Calculated properties

When MgO (phase not stated) is measured, the surface energy is 1.2 J/m² (single crystal, 77 K, approximate mean effective surface energy to initiate cleavage, pre-cracked and tested at -196 C, double-cantilever beam cleavage). Within PET-OMAD-S (machine-learned potential), the (110) surface of MgO (space group F-43m) (8.0 Å film) is found to have an E_surf of 1.44 J/m^2. Within DFT (PBEsol), the (100) ordered Zr0.5Ti0.5Si surface (space group No. 31) (9.2 Å film) is found to have an E_surf of 2.08 J/m^2. the (100) ordered Zr0.25Hf0.75O2 surface (space group No. 65) (3.4 Å film) was studied in r2SCAN meta-GGA, where its E_surf equals 2.26 J/m^2. The (110) surface of fluorite-type CoSi2 (space group Fm-3m) (3.8 Å film) was studied in DFT-LDA (remark: doubtful: it includes the strain energy of another functional's geometry), where its E_surf equals 2.00 J/m^2.